PbS (111)/BaSe3 (100) heterojunction; r²SCAN+rVV10 with HSE06 band edges; VBO (PbS relative to BaSe3) 0.665 eV; CBO (PbS relative to BaSe3) -0.750 eV
Pn-3m Ag2O(100) on P42/mnm TiO2(100); r²SCAN+rVV10 with HSE06 band edges; VBO (Ag2O relative to TiO2) 1.00 eV; CBO (Ag2O relative to TiO2) -1.34 eV
KH (100)/WSe2 (0001) heterojunction; r²SCAN+rVV10 with HSE06 band edges; VBO (KH relative to WSe2) 0.166 eV; CBO (KH relative to WSe2) 3.26 eV
Li3Sb (111)/hexagonal MoTe2 (0001) heterojunction; r²SCAN+rVV10 with HSE06 band edges; VBO (Li3Sb relative to MoTe2) 1.02 eV; CBO (Li3Sb relative to MoTe2) 0.836 eV
C2/c Nb2O5(111) on P63mc CdS(11-20); r²SCAN+rVV10 with HSE06 band edges; VBO (Nb2O5 relative to CdS) -1.43 eV; CBO (Nb2O5 relative to CdS) 0.485 eV
InGaSb2 (100) [zincblende (110)]/InGaP2 (112) [zincblende (110)] heterojunction; r²SCAN+rVV10 with HSE06 band edges; VBO (InGaSb2 relative to InGaP2) 0.402 eV; CBO (InGaSb2 relative to InGaP2) -1.27 eV
MnF2 (110)/InGaSb2 (100) [zincblende (110)] heterojunction; r²SCAN+rVV10 with HSE06 band edges; VBO (MnF2 relative to InGaSb2) -2.47 eV; CBO (MnF2 relative to InGaSb2) 2.23 eV
F-43m LiZnN(100) on P63mc CdS(11-20); r²SCAN+rVV10 with HSE06 band edges; VBO (LiZnN relative to CdS) 1.26 eV; CBO (LiZnN relative to CdS) 0.964 eV
R-3m KDyS2(0001) on P-3m1 CaZn2As2(0001); r²SCAN+rVV10 with HSE06 band edges (remark: 4f levels left out); VBO (KDyS2 relative to CaZn2As2) 0.195 eV; CBO (KDyS2 relative to CaZn2As2) 2.14 eV
Ibam SiS2(110) on Fm-3m SrO(100); r²SCAN+rVV10 with HSE06 band edges; VBO (SiS2 relative to SrO) -1.84 eV; CBO (SiS2 relative to SrO) -2.74 eV
Pcca BiGaO3(001) on P-4m2 Si3Ge(112) [diamond structure (110)]; r²SCAN+rVV10 with HSE06 band edges; VBO (BiGaO3 relative to Si3Ge) -2.27 eV; CBO (BiGaO3 relative to Si3Ge) -0.157 eV
I-42d MgGeP2(110) on P-3m1 Ho2O2Se(0001); r²SCAN+rVV10 with HSE06 band edges (remark: 4f levels left out); VBO (MgGeP2 relative to Ho2O2Se) 0.111 eV; CBO (MgGeP2 relative to Ho2O2Se) -0.767 eV
Li2O (111)/BaO (100) heterojunction; r²SCAN+rVV10 with HSE06 band edges; VBO (Li2O relative to BaO) -0.743 eV; CBO (Li2O relative to BaO) 2.70 eV
SrMg2As2 (10-11)/CuInSe2 (110) heterojunction, lattice match 2; r²SCAN+rVV10 with HSE06 band edges; VBO (SrMg2As2 relative to CuInSe2) 0.393 eV; CBO (SrMg2As2 relative to CuInSe2) 1.51 eV
CuScS2 (11-20)/hexagonal BN (0001) heterojunction; r²SCAN+rVV10 with HSE06 band edges; VBO (CuScS2 relative to BN) 1.80 eV; CBO (CuScS2 relative to BN) -1.86 eV
rhombohedral InSe (0001)/Si (111) heterojunction; r²SCAN+rVV10 with HSE06 band edges; VBO (InSe relative to Si) 0.881 eV; CBO (InSe relative to Si) 0.889 eV
PbSe (110)/BaZrO3 (110) heterojunction, lattice match 2; r²SCAN+rVV10 with HSE06 band edges; VBO (PbSe relative to BaZrO3) 2.57 eV; CBO (PbSe relative to BaZrO3) -1.80 eV
Pm-3m SrTiO3(100) on P42/mnm SnO2(100), fit 2; r²SCAN+rVV10 with HSE06 band edges; VBO (SrTiO3 relative to SnO2) 0.969 eV; CBO (SrTiO3 relative to SnO2) 1.45 eV [experimental value: the interface of SnO2 with SrTiO3: valence band offset 0.85 eV (SrTiO3's edge is the higher)]
Fd-3m ZnRh2O4(100) on Pm-3m RbCaF3(100); r²SCAN+rVV10 with HSE06 band edges; VBO (ZnRh2O4 relative to RbCaF3) 2.25 eV; CBO (ZnRh2O4 relative to RbCaF3) -3.54 eV
SrSe (100)/PbSe (100) heterojunction, lattice match 2; r²SCAN+rVV10 with HSE06 band edges; VBO (SrSe relative to PbSe) -0.782 eV; CBO (SrSe relative to PbSe) 1.85 eV
RbGeI3 (110)/BP (110) heterojunction; r²SCAN+rVV10 with HSE06 band edges; VBO (RbGeI3 relative to BP) 1.89 eV; CBO (RbGeI3 relative to BP) 0.302 eV
ZnSe (110)/InGaN2 (100) [wurtzite (11-20)] heterojunction, lattice match 2; r²SCAN+rVV10 with HSE06 band edges; VBO (ZnSe relative to InGaN2) 0.319 eV; CBO (ZnSe relative to InGaN2) 1.07 eV
hexagonal GaN (10-10)/Cu2HgSiSe4 (110) heterojunction; r²SCAN+rVV10 with HSE06 band edges; VBO (GaN relative to Cu2HgSiSe4) -0.948 eV; CBO (GaN relative to Cu2HgSiSe4) 1.21 eV
Fd-3m Si(100) on I-42d CuPN2(101); r²SCAN+rVV10 with HSE06 band edges; VBO (Si relative to CuPN2) 0.556 eV; CBO (Si relative to CuPN2) -1.62 eV
SnTe (111)/Si (111) heterojunction, lattice match 3; r²SCAN+rVV10 with HSE06 band edges; VBO (SnTe relative to Si) 0.750 eV; CBO (SnTe relative to Si) -0.111 eV [experimental value: the interface of Si with SnTe: valence band offset 0.1 eV (SnTe's edge is the higher, film, 80 to 180 K, thin Te layer at interface, p-type Si (100) substrate, I-V activation energy)]
P-3m1 SrMg2Bi2(10-11) on I-42d CuBS2(103); r²SCAN+rVV10 with HSE06 band edges; VBO (SrMg2Bi2 relative to CuBS2) 1.81 eV; CBO (SrMg2Bi2 relative to CuBS2) -0.359 eV
CaSe (100)/Ca2ZnN2 (001) heterojunction; r²SCAN+rVV10 with HSE06 band edges; VBO (CaSe relative to Ca2ZnN2) -1.42 eV; CBO (CaSe relative to Ca2ZnN2) -0.170 eV
CaPdF6 (01-12)/GaP (110) heterojunction; r²SCAN+rVV10 with HSE06 band edges; VBO (CaPdF6 relative to GaP) -3.75 eV; CBO (CaPdF6 relative to GaP) -1.53 eV
Fm-3m MgS(100) on Cmc21 Y3GaO6(110); r²SCAN+rVV10 with HSE06 band edges; VBO (MgS relative to Y3GaO6) 1.84 eV; CBO (MgS relative to Y3GaO6) 0.244 eV
Sr4As2O (001)/Ga3PO7 (11-20) heterojunction; r²SCAN+rVV10 with HSE06 band edges; VBO (Sr4As2O relative to Ga3PO7) 3.54 eV; CBO (Sr4As2O relative to Ga3PO7) -0.182 eV
Cu2GeS3 (010)/cubic C (110) heterojunction; r²SCAN+rVV10 with HSE06 band edges; VBO (Cu2GeS3 relative to C) 0.729 eV; CBO (Cu2GeS3 relative to C) -3.35 eV
P-3m1 MgI2(0001) on Pca21 ZrO2(100); r²SCAN+rVV10 with HSE06 band edges; VBO (MgI2 relative to ZrO2) 1.44 eV; CBO (MgI2 relative to ZrO2) 0.0733 eV